With LC-ωPBE-D3(BJ)/SMD//B3LYP-D4, we obtain for the transformation of Si(OH)(NH2)2(N(SiH3)2) into SiF(OH)(NH2)2 and SiH3(NHSiH3) by reaction with HF under aqueous conditions (pure water as a continuum only, non-dissociated solutes at 1 mol/L) (remark: checked against only a few measurements; the continuum hydrates HF too weakly) a Gibbs free energy of reaction at 25 °C of -76.1 kJ mol⁻¹.

Calculations on the reaction Ru(tmm)(CO)3 → C7H5O3Ru* + H* (by C-H scission; Ru(tmm)(CO)3 = tricarbonyl(trimethylenemethane)ruthenium) at a full inhibitor layer of butylphosphonic acid (bound by BuPO3H2 → PC4H10O3* + ½ H2; 5.4 per nm²) on W(110) (clean surface) (10 Pa gas pressure, 1.48 nm² cell) with transition-state theory on optB88-vdW//r2SCAN+rVV10 (remark: not checked against measurements; from a constrained structure, not a true saddle; the final products' energy is unknown; the inhibitors move aside, over an unknown barrier; with estimated vibrations) yield a log₁₀ of the net reaction rate per surface site (s⁻¹) at 150 °C, side reactions ignored of -56.7, a log₁₀ of the net reaction rate per surface site (s⁻¹) at 250 °C, side reactions ignored of -46.5 and a log₁₀ of the net reaction rate per surface site (s⁻¹) at 350 °C, side reactions ignored of -39.6.